{"formula": "monoclinic (P21/c) HfO2 with Y on 12.5% of the cation sites and compensating vacancies on 3.12% of the O sites, with the dopants filling adjacent cation planes in turn, normal to the polar phase's a axis", "case": "Hf₂₈Y₄O₆₂ supercell, cell shape and volume relaxed to zero stress", "xc": "LDA", "shortest pseudocubic lattice parameter [Å]": 5.100, "intermediate pseudocubic lattice parameter [Å]": 5.149, "largest of the three pseudocubic cell lengths [Å]": 5.255}
{"formula": "monoclinic ZrO₂, space group P21/c, with Y on 6.25% and Nb on 6.25% of cation sites", "case": "stress-free, Zr₂₈Y₂Nb₂O₆₄ SQS supercell, one configuration", "xc": "PBEsol", "remark": "not checked against measurements", "shortest pseudocubic lattice parameter [Å]": 5.134, "intermediate pseudocubic lattice parameter [Å]": 5.216, "largest of the three pseudocubic cell lengths [Å]": 5.301}